## rutile GeO2 (P42/mnm), (101) surface, 9.7 Å film
HSE06@PBE results
EA: 5.5 eV

## chalcopyrite CdGeAs2, (110) surface, 6.3-Å-thick slab
HSE06+D3(BJ) results
EA: 4.5 eV